DFT results

Calculations on gaseous SbH2(NiPr2)⁻ (doublet, anion of: (diisopropylamido)dihydridoantimony) with ωB97X-D3(BJ) (remark: the ion is at best metastable) yield a center-to-ligand d_min(Sb–H) of 1.721 angstrom, a center-to-ligand d_max(Sb–H) of 1.801 angstrom, a Sb–N distance of 2.435 angstrom, a H-Sb-H bond angle of 86 degrees, a narrowest H–Sb–N angle of 82 degrees and a θ_max(H–Sb–N) of 136 degrees.